compound & symmetry & system & method & remark & substitution energy E$_{sub}$ [eV] \\
\hline
CoNi$_{3}$Si$_{8}$ & Cmmm & substitutional Ag on the Ni site (site 1 of 2), 1 of 6 replaced & DFT (PBE) & - & 3.42 \\
CdSiN2 & R3m & O substituting for N (4-fold site), 1 in 14 & DFT-LDA & doubtful: it includes the strain energy of another functional's geometry & -3.09 \\
In$_{6}$Al$_{2}$N$_{7}$As & Cm & substitutional Mg on the In site (site 5 of 6), 1 of 12 replaced & DFT-LDA & doubtful: it includes the strain energy of another functional's geometry & -1.33 \\
hafnon (hafnium(IV) silicate) & - & substitutional P on the O site, 1 of 24 replaced & SevenNet-l3i5 (machine-learned potential) & - & 7.91 \\
Ga$_{3}$Al$_{2}$N$_{5}$ & Cm & substitutional Si on the Al site (site 1 of 2), 1 of 6 replaced & DFT (PBEsol) & - & 1.90 \\
C15b ZrNi$_{5}$ & - & substitutional Ti on the Zr site, 1 of 4 replaced & PET-OMat-S (machine-learned potential) & - & 0.66 \\
SrB$_{4}$S$_{7}$ & Pmn2$_{1}$ & substitutional K on the Sr site, 1 of 4 replaced & r²SCAN+rVV10 & doubtful: it includes the strain energy of another functional's geometry & 3.37 \\
Be$_{2}$MnCo & Fm$\bar{3}$m & substitutional Ru on the Co site, 1 of 8 replaced & PET-OMat-S (machine-learned potential) & - & 0.25 \\
Cd$_{5}$ZnSe$_{6}$ & R3 & substitutional Al on the Cd site (site 2 of 3), 1 of 10 replaced & DFT (PBE) & doubtful: it includes the strain energy of another functional's geometry & 0.40 \\
PtAl$_{2}$ (platinum dialuminide) & I4/mmm & substitutional Cu on the Pt site, biaxial ε$_{∥}$ = +1% on (001), doping level 1/8 & DFT (PBEsol) & - & 2.13 \\
HfWN2 & P-6m2 & C substituting for N, 1 in 18 & DFT (PBEsol) & - & 0.71 \\
In$_{2}$AlN$_{3}$ & P3m1 & substitutional O on the N site (site 6 of 6), 1 of 18 replaced & SevenNet-l3i5 (machine-learned potential) & - & -2.05 \\
Ba$_{4}$Se$_{3}$S$_{5}$ & P1 & substitutional Cl on the S site (site 4 of 5), 1 of 15 replaced & DFT (r2SCAN) & doubtful & -0.97 \\
NaCl-type silver monochloride & - & substitutional Zn on the Ag site, 1 of 16 replaced & DFT-LDA & doubtful & 0.03 \\
ScAlSe3 & No. 156 & point defect Pb_Al, sublattice concentration 1/7 & r²SCAN+D3(BJ) & - & 2.24 \\
BeCd$_{3}$Zn$_{2}$S$_{6}$ & P3m1 & substitutional Ag on the Cd site (site 1 of 3), 1 of 9 replaced & PET-OMat-S (machine-learned potential) & - & 1.40 \\